Simulation summary

- WO3 (tungsten oxide) in P21/c, K_i: r²SCAN distance from the K atom to its nearest neighbour, O (charge +1) 2.45 Å
- Tc–In pair (neutral atoms, isolated), pair energy minus the sum of the isolated-atom energies, lowest state found: scalar-relativistic ωB97M-V (remark: not checked against measurements) interaction energy (1.4 Å apart) 44.07 eV, interaction energy (1.5 Å apart) 29.53 eV, interaction energy (1.6 Å apart) 19.40 eV, interaction energy (1.8 Å apart) 7.681 eV, interaction energy (2 Å apart) 2.203 eV, interaction energy (2.2 Å apart) -0.075 eV
- bare Si(100), with buckled dimers (p(2×2)), Cr atom (bonded to 6 C) of intact adsorbed Cr(CO)6, coverage 0.85 per nm²: r2SCAN+rVV10 shortest bond length Cr-C 1.80 Å, longest bond length Cr-C 2.01 Å, height above the adsorbate-free surface's top heavy atom 2.9 Å
- Al on Ti's site in a stack of monoclinic HfO2(001) between Ti3AlC(001) electrodes, in the electrode's outer plane at interface 1, at a site bonded to 4 Al + 1 C + 1 O, 7.5×10¹³ per cm²: HSE06 (remark: one site in one model; run without spin; unstable Bader basins) Bader charge of the Al atom 1.53 e
- one Cl atom replacing one O atom in amorphous In-Ga-Zn oxide (In:Ga:Zn atomic ratio 4:2:3), n-type limit (EF at the CBM), references ½Cl2 and ½O2: HSE06 (relaxed in HSE06) (remark: a learned potential made the glass; not checked against measurements) standard deviation over sites of the formation energy (charge +1) 0.60 eV
- gas-phase reaction WCl6 + HF → WFCl5 + HCl: transition-state theory on CCSD(T)//PBE0-D3(BJ) (remark: not checked against measurements; the barrier from the reactants' complex may be much higher) log10 of the rate per molecule in s⁻¹ under 100 Pa of the co-reactant (200 °C) -6.7, log10 of the rate per molecule in s⁻¹ under 100 Pa of the co-reactant (300 °C) -4.9, log10 of the rate per molecule in s⁻¹ under 100 Pa of the co-reactant (400 °C) -3.6
- reaction Ru(dmbd)* → Ru(CH3C(CH2)C(CH2)CH2)* + H* on Al-terminated RuAl(100), dmbd: 2,3-dimethylbutadiene: harmonic transition-state theory on rev-vdW-DF2 (remark: this method missed its lab check on barriers; the barrier may be too low, as DFT didn't follow the whole path) log10 of the forward rate constant in s⁻¹ (200 °C) 4.5, log10 of the forward rate constant in s⁻¹ (300 °C) 5.9, log10 of the forward rate constant in s⁻¹ (400 °C) 6.9, log10 of the backward rate constant in s⁻¹ (300 °C, per site at unit coverages) 9.3
- aqueous cleavage of the Ti-N bond of Ti(OOH)(OH)2-NHTi(OH)3 (a cluster model of titanium nitride in peroxide) by HF2⁻, with 3 extra explicit water molecules and 1 M etchant, route where the new group first attaches to the metal: ωB97M-V/C-PCM//B3LYP-D4 (remark: this method missed its lab check; the change with temperature is unreliable; the metal has fewer neighbors than in many solids, so may react far more easily than its film; the metal may hold too few waters; ωB97M-V's barriers on metals are below measured ones; forms with a further bridge, which can be much lower, were left out) log10 of the Eyring rate per bond in s⁻¹ (80 °C, 1 mol/L of etchant) 8.0
- an isolated pair of neutral Kr and Xe atoms, lowest electronic state found, relative to the separate atoms: scalar-relativistic Hartree-Fock (remark: the same calculation in r2SCAN missed its lab check on noble gases' repulsion below 80 eV) interaction energy (2.2 Å apart) 7.972 eV, interaction energy (2.4 Å apart) 4.595 eV, interaction energy (2.6 Å apart) 2.615 eV, interaction energy (2.8 Å apart) 1.471 eV, interaction energy (3 Å apart) 0.818 eV, interaction energy (3.25 Å apart) 0.388 eV
- electron-impact dissociative attachment of WOF gas forming WF and O⁻: PBE0-D3(BJ)//ωB97X-D3(BJ) (remark: not checked against measurements) thermochemical threshold energy at 0 K 6.17 eV
- borophosphosilicate glass (BPSG) with 3 B and 2 P atoms per 14 Si atoms (Si28B6P4O75 cell), reaction Si-O + H2O → Si-OH + H-O of one molecule with one Si-O bond, attack at the Si of one SiO4 unit, 1.62 Å bond taken as typical, leaving O shared by 2 Si with a bridging angle of 143°: rev-vdW-DF2 on r2SCAN+rVV10 geometries (remark: barely checked against measurements; the glass is a bond-switching model; probably about 0.2 eV too low, to judge by coupled cluster on molecules) transition-state energy (relative to the free gas and the empty glass) 1.37 eV, activation barrier (from the molecule's lowest state beside the bond) 1.56 eV
- gas-phase protolysis NiCp2 + HCOOH → Ni(HCOO)Cp + CpH: transition-state theory with Eckart tunneling on ωB97M-V//ωB97X-D3(BJ) (remark: this method missed its lab check on rates) log10 of the reaction probability per collision (100 °C, high-pressure limit) -13.8, log10 of the reaction probability per collision (200 °C, high-pressure limit) -12.0, log10 of the reaction probability per collision (300 °C, high-pressure limit) -10.7, log10 of the reaction probability per collision (400 °C, high-pressure limit) -9.8
- amorphous mixed oxide of indium, gallium and zinc in the atomic proportions 3:1:1, Ga atom (neighbours O at 1.82, 1.84 and 1.94 Å; H at 1.56 Å; nearest metal In at 3.05 Å; 1.56 Å from the defect) at interstitial H (charge -1; as H on metal; nearest metals Ga at 1.6 Å, Ga at 2.1 Å, Ga at 3.1 Å, In at 3.2 Å and In at 3.2 Å): LAK ΔSCF on r2SCAN geometries (remark: not checked against measurements; a learned potential made the glass; usually not the lowest form at this charge; without the cell's charged background, about 0.2 eV higher per unit of positive charge) core-level Ga 2p binding-energy shift (relative to its element's mean in the defect-free film) -0.77 eV
- amorphous mixed oxide of indium, gallium and zinc in the atomic proportions 2:1:3, Zn atom (neighbours O at 1.89, 1.96 and 2.16 Å; H at 1.69 Å; nearest metal Ga at 2.64 Å; 1.69 Å from the defect) at an O vacancy holding one H (charge 0; as H on metal; the missing O was bonded to 2 In, 1 Ga and 1 Zn; nearest metals Zn at 2.1 Å, In at 2.2 Å, In at 2.2 Å, Ga at 2.2 Å and Zn at 3.4 Å): HSE06 on r2SCAN geometries (remark: a learned potential made the glass; this form is never the stable one in HSE06) net s spin on the atom (in its PAW sphere) 0.010 electrons, net p spin on the atom (in its PAW sphere) 0.015 electrons, net d spin on the atom (in its PAW sphere) 0.005 electrons
- Sm-substituted polar orthorhombic HfO2 with Sm on 6.25% of cation sites and 1.56% of the O sites vacant to compensate it, stress-free boundary conditions, one quasirandom Hf30Sm2O63 simulation cell, whole-cell polarization switching that swaps polar and spacer layers: HSE06 on r2SCAN+rVV10 geometries (remark: another path to the same state is lower; 4f levels left out) theoretical band gap (at the transition state) 5.08 eV
- 4H-SiC, Ni_Si, polytype 4H, Si h-site, defect charge -1, spin 2S = 3, no carrier-phonon scattering, N_def = 1×10²⁰ cm⁻³, orientational average: r2SCAN + T-matrix and Boltzmann transport (remark: this method missed its lab check on dopants that give free carriers; the defect's scattering is probably a little low; leaves out scattering by the defect's spin or reorientation) lattice thermal conductivity at 200 K 398 W/(m K), lattice thermal conductivity at 400 K 155 W/(m K), lattice thermal conductivity at 600 K 103 W/(m K)